First-principles data

DFT-r2SCAN predicts that an In atom (with a share of the trapped electrons; neighbours O at 2.14, 2.16, 2.33 and 2.48 Å; nearest metal In at 2.90 Å; 4.56 Å from the defect) at interstitial H (charge -1; as a hydroxyl; nearest metals Ga at 2.4 Å, In at 2.4 Å, In at 2.5 Å, In at 2.7 Å and In at 3.5 Å) in amorphous In-Ga oxide (In:Ga = 3:1) (remark: a learned potential made the glass; metals trap two of the electrons, and in HSE06 such forms are almost never as stable as charge +1; includes a lasting rearrangement of the glass) has a change in atomic-sphere s occupancy Δns (same atom, with the defect minus without) of 0.21. DD-r2SCAN gives Ru_Ga in GaP (global-minimum configuration found for each charge state) (remark: not checked against measurements) a relaxation volume in charge state 0 of -4.0 Å³, a (dE_f/dε_∥)_min over orientations, (001) biaxial strain, tension positive, q = 0 of -12 meV/%, a largest (most positive or least negative) strain derivative of the formation energy among defect orientations, (001) biaxial tension, q = 0 of 45 meV/%, a strain derivative of the defect formation energy for uniaxial stress along [110] (tensile strain positive), charge state 0, minimum over defect orientations of -41 meV/% and a strain derivative of the defect formation energy for uniaxial stress along [110] (tensile strain positive), charge state 0, maximum over defect orientations of 29 meV/%. r2SCAN+rVV10 predicts that the band of the O-H stretch of weakly hydrogen-bonded OH bonded to Si (the higher in wavenumber of 2 such; 2 modes per cell) at the reacting site before the step O-H* + Ru(EtCp)(dmpd) → O-Ru(EtCp)* + Hdmpd (dmpd = 2,4-dimethylpentadienyl) on hydroxylated α-cristobalite SiO2(101) (single silanols, 4.9 OH/nm²) (1.6 nm² per periodic cell) has an avg. bond length (stretching bonds) of 0.964 Å, an interatomic force constant along the bond axis, from the Cartesian Hessian of 48.9 eV/Å² and a H···O H-bond distance of 2.55 Å. G0W0@ωB97X-D3(BJ)//ωB97X-D3(BJ) gives gaseous Bi(OtBu)3 (name: tris(tert-butoxo)bismuth) (remark: not checked against measurements) a negative of the energy of occupied level 2 relative to vacuum, counted from the highest, degenerate levels grouped of 9.4 eV, a negative of the energy of occupied level 3 relative to vacuum, counted from the highest, degenerate levels grouped of 9.8 eV, a negative of the energy of occupied level 4 relative to vacuum, counted from the highest, degenerate levels grouped of 10.1 eV, a negative of the energy of occupied level 5 relative to vacuum, counted from the highest, degenerate levels grouped of 10.4 eV, a negative of the energy of occupied level 6 relative to vacuum, counted from the highest, degenerate levels grouped of 12.0 eV and a negative of the energy of occupied level 7 relative to vacuum, counted from the highest, degenerate levels grouped of 12.3 eV. harmonic transition-state theory on rev-vdW-DF2 gives the elementary step SiH2Cl2* → SiH2Cl* + Cl* on the Ni/Si-terminated NiSi(111) surface precovered by 0.6 iPr-dad nm⁻² (1.54 nm² cell, iPr-dad: 1,4-diisopropyl-1,4-diazabutadiene) (remark: this method missed its lab check on clean surfaces' barriers; the path may rise further; only an estimate, as no saddle converged) a log10 of the forward rate coefficient in s⁻¹ at 200 °C of 10.4, a log10 of the forward rate coefficient in s⁻¹ at 300 °C of 10.6, a log10 of the forward rate coefficient in s⁻¹ at 400 °C of 10.8, a log10 of the reverse rate coefficient in s⁻¹ per surface site at 300 °C, for unit coverages of the reacting species of -1.3 and a common logarithm of the reaction probability per surface collision from the gas phase at 300 °C, layer blocking not included of -1.2. r2SCAN+rVV10 predicts that the reaction O-Ti(OtBu)3* + H2O → O-Ti(OH)(OtBu)2* + tBuOH (co-reactant's ligand exchange; following O-H* + Ti(OtBu)4 → O-Ti(OtBu)3* + tBuOH; the grafted Ti is bonded to one O and one OH of the surface) on hydroxylated anatase TiO2(001) with 4.7 terminal OH/nm² (in-plane supercell area 1.28 nm²) has a lower bound on the imaginary frequency of the transition state of 186 1/cm. DFT-r2SCAN gives the N_O-N_O complex in monoclinic HfO2 (space group P2_1/c, no. 14) (at O sites with 3 Hf neighbors (average 2.08 Å) and 3 Hf neighbors (average 2.08 Å), spin moment 1 μB in the +1 charge state and 0 μB in the 0 charge state) (remark: it has rearranged away from the named sites; one charge is never the lowest (negative U); the host also self-traps holes; such energies were too low in their lab check) a vertical optical emission energy, defect to valence band, charge 0 before capture of 0.73 eV and a vertical excitation energy from the VBM to the defect level, initial charge state +1 of 3.31 eV. rev-vdW-DF2 predicts that the reaction 22 HfSi(s) + Hf(CH3)2Cp2(g) → 11 HfSi2(s) + 12 HfC(s) + 8 H2(g) (remark: this method missed its lab check, putting depositions too far uphill) has a reaction energy (electronic) of -6.63 eV, a ΔG_rxn (200 °C, each gas at 1 bar) of -12.32 eV, a ΔG_rxn (300 °C, each gas at 1 bar) of -13.07 eV and a ΔG_rxn (400 °C, each gas at 1 bar) of -13.88 eV. r2SCAN+rVV10//rev-vdW-DF2 gives the surface reaction WOF4_ad → WF4_ad + O_ad on Si-terminated WSi2(112) (tetragonal phase) in the presence of 6.4 coadsorbed Cl per nm² (slab cell with a surface area of 1.24 nm²) (remark: the same calculation in rev-vdW-DF2 missed its lab check on clean surfaces' barriers; the layer has a lower arrangement that the search missed; the saddle has no imaginary mode on a rigid slab; the surface itself rearranges; may include a further rebuilding of the surface; it binds differently on the clean surface; the clean surface's value is doubtful) a transition-state destabilisation relative to the clean surface, both energies referenced to the gas (positive = less stable) of 0.51 eV. HSE06 on r2SCAN geometries predicts that a Ga atom (bonded to 4 O; 3.20 Å from the defect) at interstitial H (charge -1; as a hydroxyl; nearest metals Zn at 2.4 Å, Ga at 2.5 Å, Ga at 2.6 Å, Zn at 2.7 Å and Ga at 3.0 Å) in gallium zinc oxide (amorphous, 1 Ga per 1 Zn) (remark: such values missed their lab check; a learned potential made the glass; metals trap two of the electrons; includes a lasting rearrangement of the glass; the sign means little, as η is near 1) has a ⁷¹Ga quadrupole coupling constant (C_Q) of -26.8 MHz. r2SCAN+rVV10 on rev-vdW-DF2 geometries gives an ordered monolayer of the carboxylic acid C7HF5O2 (R-COOH → RCOO* + ½ H2, R = pentafluorophenyl) on bare W(110) (3.54 molecules per nm², 2 per cell) (remark: not checked against measurements) a work function of the bare surface of 5.03 eV. HSE06 on r2SCAN geometries gives an O atom (bonded to 3 Ga; 3.36 Å from the defect) at interstitial H (charge +1; as a hydroxyl; nearest metals Ga at 2.5 Å, Ga at 2.6 Å, Ga at 2.7 Å, Zn at 2.9 Å and Ga at 2.9 Å) in gallium zinc oxide (amorphous, 2 Ga per 1 Zn) (remark: such values missed their lab check; a learned potential made the glass; includes a lasting rearrangement of the glass) a ¹⁷O quadrupolar coupling constant C_Q of 5.32 MHz. TASK on r2SCAN geometries gives cubic SrTiO3 (Pm-3m) containing 1.0×10²¹ cm⁻³ substitutional Ce on Sr sites (6.25% site fraction) (periodically repeated neutral dopants, lattice constants fixed at the undoped r2SCAN values, no SOC) (remark: not checked against measurements; forms that distort the whole host were lower) a Fermi energy above the conduction band edge for jellium doping of the pure host to the same electron density of 0.140 eV. r2SCAN+rVV10 predicts that a C atom (in C5H5; bonded to H and 2 C; one of 2 alike) of the adsorbed product of the step RuCp2 → Ru(C5H5)* + C5H5* on Pt(111), with a quarter layer of O in fcc hollows (2×2) (coverage 0.94 per nm²) (remark: the program warned about the relaxation's electronic state; the product may have lower forms) has a r(C-H) of 1.08 Å, a C-C bond length (min) of 1.36 Å, a largest bonded C–C distance of 1.46 Å and a height above the topmost non-hydrogen atom of the adsorbate-free surface of 1.8 Å. r2SCAN+rVV10 gives the reaction Si-N + HBr → Si-Br + H-N of one molecule with one Si-N bond in amorphous Hf2Si2O5N2 (at one 1.78 Å bond picked for a low product and as typical, with the attacked Si bonded to 3 O and 1 N, and the leaving N to 3 Si at angles of 116° and 120° to the bond, with the molecule beside it, before it reacts) (remark: a learned potential made the glass; other bonds change too) an interatomic distance from the attacked Si center to the leaving-group N of 1.84 Å, a r(Si_attacked–Br_molecule) of 2.75 Å, a Br(molecule)–H(transferred) distance of 1.45 Å and a distance between the leaving N and the transferred H of 2.11 Å. r2SCAN with a full core hole gives an O atom (neighbours Ga at 1.93 Å (which has 3 O), Zn at 2.06 Å (5 O), In at 2.11 Å (6 O), In at 2.30 Å (6 O); 3.07 Å from the defect) at an O vacancy (charge 0; the missing O was bonded to 1 In, 1 Ga and 1 Zn; nearest metals Ga at 1.7 Å, Zn at 1.9 Å, In at 2.4 Å, Zn at 3.0 Å and Zn at 3.5 Å) in amorphous InGaZnO_x (In/Ga/Zn molar ratio 4/2/3) (remark: such values missed their lab check; a learned potential made the glass) an E_onset(with defect) − E_onset(without defect) for the same atom's O K-edge absorption of -0.31 eV and an O K-edge NEXAFS centroid shift referenced to the same atom without the defect of 0.07 eV. RPBE-D3//r2SCAN+rVV10 gives W(NtBu)2(NMe2)2 adsorbed on a free monolayer of WS2 (not dissociated, surface concentration 0.72E14 cm-2) (remark: not checked against measurements) an E_slab+ads − E_slab − E_ads,free of -0.99 eV. PW6B95-D3(BJ)//ωB97X-D3(BJ) gives gas-phase ligand exchange between Ta(CH3O)5 and Si2H6 to form TaH(CH3O)4 and CH3OSiH2SiH3 (remark: not checked against measurements) an enthalpy of reaction at 298 K of 50.0 kJ/mol. PBEsol ΔSCF on r2SCAN geometries gives an O atom (bonded to 2 Ti at 2.14 to 2.33 Å and 3 Zr at 2.22 to 2.37 Å; 2.4 Å from the defect's centre; 1.5 Å outside the electrode's outer plane that the polarization points towards) at a Ti vacancy (in the electrode's outer plane that the polarization points towards) in a stack of orthorhombic Hf0.5Zr0.5O2 capacitor with TiN(111) electrodes (remark: atoms' shifts narrowly missed their lab check; one small model of the interface; atoms move off their sites; the stack's own moments are left out) an O 1s core-level shift relative to the same atom in the defect-free structure of -0.01 eV, an initial-state component of the O 1s CLS vs. the same atom in the defect-free cell of -0.08 eV and a final-state (screening) contribution to the O 1s binding energy shift relative to the same atom in the defect-free structure of 0.07 eV. DFT-HSE06 gives Cu on Zn's site next to In on Zn's site in wurtzite ZnO (space group P63mc) (charge +1, spin 1/2, about C1 symmetry, nucleus: Zn with 4 O at 1.94 to 2.00 Å, 3.34 Å from the atom with the most spin) (remark: the sign means little, as η is near 1) a quadrupole coupling constant of ⁶⁷Zn of 7.82 MHz and an electric field gradient asymmetry parameter of 0.96. r2SCAN+rVV10 predicts that a bilayer of GaSe-type GaInS2 (S-In-Ga-S from the bottom) on HfSe2 in AbC AbbA stacking (bottom-up stacking notation, uppercase anions, strained into a commensurate 1×1 cell) (remark: not checked against measurements) has a valence band maximum at the Γ point with respect to the top-surface vacuum level of -5.479 eV, a fraction of the VBM probability density in layer 1 from the bottom of 100 %, a fraction of the VBM probability density in layer 2 from the bottom of 0.00 %, a CBM energy at the M point referenced to the top-surface vacuum level of -4.624 eV, a fraction of the CBM state localized on layer 1 from the bottom of 99 % and a fraction of the CBM state localized on layer 2 from the bottom of 1 %. r2SCAN+rVV10 gives a short-circuited Ir(111)/Hf0.5Zr0.5O2(111)/Ir(111) capacitor with the film in the ferroelectric Pca2_1 phase (6 cation planes thick, ordered alloy, fcc Ir strained to fit the film, abrupt single-domain model, polarization counted from cubic fluorite, with 1/2 F added for each outermost cation at its top interface, polarized toward the top interface) (remark: not checked against measurements; includes any change in the interface's reconstruction) an energy change from the stoichiometric interface (relative to F2 at 0 K, uncorrected) of -3.47 eV per F added. PBEsol on HSE06 geometries predicts that the V_Mg-Sc_Mg complex in MgO (charge 0, spin 1/2, about Cs symmetry, nucleus: O with 6 Mg at 2.08 to 2.15 Å, 2.94 Å from the atom with the most spin) (remark: HSE06, which gave the structure, may spread the hole too far) has a ¹⁷O A_iso of -0.77 MHz, an axial component of the ¹⁷O hyperfine tensor, (A∥ − A_iso)/2 of -5.00 MHz, a CQ(¹⁷O) of -0.62 MHz and a Voronoi spin population of the atom of 0.031 electrons. PBEsol on r2SCAN geometries predicts that an extra Sn atom in amorphous Ti38B25N37 (relaxed from the largest voids, mean over sites) (remark: not checked against measurements; a learned potential made the glass) has a solution energy relative to bulk Sn of 1.34 eV.